Calculations on Si4GeC3 (P3m1) with GGA-PBE (remark: doubtful: the cell and its end members may not have kept one structure) yield a formation energy referenced to the P63mc phases of SiC and SiGe of 241.9 meV atom⁻¹.